First-principles data

Q: What does HSE06 give for a fluorine-on-oxygen substitution (FO) (next to 6 Ba) in tetragonal Ba3NiO5 in I4/mcm (1 in every 20 substituted) (remark: doubtful: it includes the strain energy of another functional's geometry)?
A: The substitution energy is -3.97 eV.